Compound, Symmetry, System, Functional, Result
ordered Mg0.875Cd0.0625Zn0.0625O, "Pmmm, no. 47", holes, HSE06+SOC, Seebeck coefficient at 300 K (doping 1e+18 per cm³) 525 μV/K; Seebeck coefficient at 300 K (doping 1e+19 per cm³) 327 μV/K; Seebeck coefficient at 300 K (doping 1e+20 per cm³) 132 μV/K; Seebeck coefficient at 300 K (doping 1e+21 per cm³) 15 μV/K
ErNi2P2, "I4/mmm, no. 139", -, r2SCAN, resistivity rise at 300 K 0.38 % per K; resistivity at 77 K 2.3 μΩ cm; resistivity of 8nm wire along best of three axes at 300 K 26 μΩ cm; current weighted mean free path at 300 K 9.9 nm; Drude lifetime at 300 K 15 fs; electronic thermal conductivity by Wiedemann Franz at 300 K 42 W/(m K)